Calculated properties

| Formula | Symmetry | System | Theory | Remark | Surface formation energy [J m-2] |
|---|---|---|---|---|---|
| HfB₁₂ | Fm3̄m, #225 | (331) facet | DFT (r2SCAN) | - | 2.8 |
| BaPt₂SnSb | P2₁/m, #11 | (103) facet | DFT (r2SCAN) | - | 0.7 |
| La₈Sc₇InO₂₄ | P1̄, #2 | (111̄) facet | DFT (r2SCAN) | - | 1.3 |
| Ag₂ZnSiSe₄ | Pc, #7 | (032) facet | r²SCAN+rVV10 | perhaps lowered by a distortion | 0.4 |
| CuV4O11 | Cm | (111) surface | r²SCAN+U+rVV10 | - | 0.7 |
| SmBi₃O₄Cl₄ | P4mm, #99 | (113) facet | DFT (r2SCAN) | - | 0.5 |
| Ir3Ge4 | Pnma | (100) surface | DFT (r2SCAN) | - | 1.4 |
| TiSe₃ | P2₁/m, #11 | (001) facet | r²SCAN+D4 | - | 0.1 |
| TlCu₂Te₃ | Cc, #9 | (131̄) facet | r²SCAN+rVV10 | - | 0.5 |
| Y₂Ir₅B₄ | Fmmm, #69 | (011) facet | DFT (PBEsol) | - | 2.2 |
| MnPd₃Cu₄ | Pmm2, #25 | (010) facet | DFT (r2SCAN) | - | 1.7 |
| Cu5Au6 | Immm | (112) surface | DFT (r2SCAN) | - | 1.1 |